Crystal; Symmetry; Case; experiment; Functional; Result
AlIn3NSb3; No. 160; -; -; LDA; lowest optical phonon at the zone centre (negative if imaginary) 38.43 cm⁻¹
aluminum scandium oxide (AlScO3); No. 156; -; -; PBE+D3(BJ); lowest optical phonon at the zone centre (negative if imaginary) 133.3 cm⁻¹
CaI2; Pnnm; +1.6% uniaxial strain along [010]; unstrained CaI2 (P-3m1): refractive index = 1.8 (at 410 nm); r2SCAN; "lowest optical phonon at the zone centre (negative if imaginary) 32.09 cm⁻¹; mean electronic relative permittivity 3.547; long-wavelength refractive index (mean over directions) 1.883"
rutile titanium(IV) oxide; -; ε_biax = +0.5% in the (001) plane; unstrained TiO2 (rutile, P42/mnm): electronic permittivity = 7.33 (low temperature), refractive index = 2.7 (visible), size of the birefringence = 0.28 (at 589 nm); r²SCAN+D3(BJ); "lowest optical phonon at the zone centre (negative if imaginary) 82.73 cm⁻¹; mean electronic relative permittivity 6.971; long-wavelength refractive index (mean over directions) 2.640; birefringence (extraordinary less ordinary index) 0.235"
β-tin Si; I41/amd; -; -; PET-OMat-S (machine-learned potential); lowest optical phonon at the zone centre (negative if imaginary) 121.0 cm⁻¹
dicesium tin hexaiodide double perovskite; -; -; -; PBEsol; lowest optical phonon at the zone centre (negative if imaginary) 10.16 cm⁻¹
elpasolite Cs2LiLaCl6; Fm-3m; +0.75% shear strain between [001] and [110]; -; r2SCAN; "lowest optical phonon at the zone centre (negative if imaginary) 25.44 cm⁻¹; mean electronic relative permittivity 2.777; long-wavelength refractive index (mean over directions) 1.666"
TaMo2CN2; No. 38; -; -; MACE-MPA-0 (machine-learned potential); lowest optical phonon at the zone centre (negative if imaginary) 131.4 cm⁻¹
BiGaO2Te; No. 107; -; -; LDA; lowest optical phonon at the zone centre (negative if imaginary) 36.92 cm⁻¹
Zn2SnGeO6; No. 146; -; -; MACE-MPA-0 (machine-learned potential); lowest optical phonon at the zone centre (negative if imaginary) 108.2 cm⁻¹
Ti2ZnSn intermetallic; No. 47; pressure: 4.5 GPa; -; PET-OMat-S (machine-learned potential); lowest optical phonon at the zone centre (negative if imaginary) 114.1 cm⁻¹
Al2SeS; No. 187; -; -; rev-vdW-DF2; lowest optical phonon at the zone centre (negative if imaginary) 22.62 cm⁻¹